Ga/V co-substituted anatase TiO2 with 1 Ga and 1 V on the Ti sublattice per 8 f.u. (lowest-energy arrangement identified, zero stress, space group P-42m, ideal anatase cell setting with a ≤ b) was studied in PBEsol on r2SCAN+rVV10 geometries (remark: this method missed its lab check), where its aa component of the electronic dielectric tensor equals 6.88, its b-axis optical permittivity equals 6.88 and its optical permittivity ε∞ along c equals 6.51.